DFT results

| Crystal | System | Method | Remark | Log10 of the surface mass-transport diffusivity δD in cm³/s at 100 °C (along [11-1], stoichiometric crystal) | Log10 of the surface mass-transport diffusivity δD in cm³/s at 300 °C (along [11-1], stoichiometric crystal) | Log10 of the surface mass-transport diffusivity δD in cm³/s at 400 °C (along [11-1], stoichiometric crystal) |
|---|---|---|---|---|---|---|
| W adatom on WSi2(112) (C11b, Si termination) | outermost atoms shifted to the lowest-energy configuration found without enlarging the as-cut cell | r2SCAN + transition-state theory with r2SCAN vibrations | this method missed its lab check on pure metals' adatoms; its lowest form is W on Si's site plus Si adatom; a lower path may exist; may depend on the cell's size; uses lower magnetic states in which it wasn't relaxed; this form of the face wouldn't be stable in equilibrium; may not be converged with the cell's size | -62.7 | -43.4 | -38.1 |